Calculated properties

| Formula | Symmetry | Case | Theory | Remark | Result |
|---|---|---|---|---|---|
| ordered SnS1.5Te0.5 | Pm, #6 | on the lattice of W2S3Te | r²SCAN+rVV10 | - | DOS near EF (about ±0.2 eV) 0.333 states/eV per atom |
| Pd2InCu3 | P4/mmm, #123 | - | PBEsol | - | DOS near EF (about ±0.2 eV) 0.321 states/eV per atom; C11 147.0 GPa; C12 156.2 GPa; C13 132.3 GPa; C33 220.1 GPa; C44 69.17 GPa |
| Zr4CN3 | R-3m, #166 | at 3 GPa | r²SCAN+SOC | - | DOS near EF (about ±0.2 eV) 0.292 states/eV per atom |
| MoPt2 | Immm, #71 | +0.8% biaxial strain in the (100) plane | r²SCAN+SOC | - | DOS near EF (about ±0.2 eV) 0.610 states/eV per atom; mean Fermi velocity ⟨vF⟩ 5.040 10⁵ m/s; strain energy 3.368 meV/atom; average in-plane stress (σxx + σyy)/2 (tensile > 0) 4.408 GPa |
| ZrTa3C4 | Cmmm, #65 | - | HSE03 | - | DOS near EF (about ±0.2 eV) 0.255 states/eV per atom |
| SrFe2Sb2 | P-3m1, #164 | - | HSE12s | doubtful: it relaxed to a cell whose proportions differ from the given one's by over 8% | DOS near EF (about ±0.2 eV) 0.290 states/eV per atom; spin polarization P close to the Fermi level -21.75 %; largest atomic spin magnetic moment 3.626 μB |
| Hf2ZrVN2 | Pm | - | rMS-RPBEl | - | DOS near EF (about ±0.2 eV) 0.460 states/eV per atom |
| PtLiAgSb | F-43m, #216 | - | vdW-DF3-opt2 | - | DOS near EF (about ±0.2 eV) 0.291 states/eV per atom; mean Fermi velocity ⟨vF⟩ 8.319 10⁵ m/s |
| V3Ag | Cmmm | on the lattice of V3Zn | SCAN | - | DOS near EF (about ±0.2 eV) 0.852 states/eV per atom; mean Fermi velocity ⟨vF⟩ 3.377 10⁵ m/s |
| Hf2VMo2 | R-3m, #166 | - | SCAN+rVV10 | - | DOS near EF (about ±0.2 eV) 1.027 states/eV per atom |
| Ca6InGaO2 | Fm-3m, #225 | at 4 GPa | N12 | - | DOS near EF (about ±0.2 eV) 0.711 states/eV per atom |
| ScPdAuSn | F-43m, #216 | on the lattice of ScPdCuSn | optB86b-vdW | - | DOS near EF (about ±0.2 eV) 0.391 states/eV per atom; mean Fermi velocity ⟨vF⟩ 6.390 10⁵ m/s |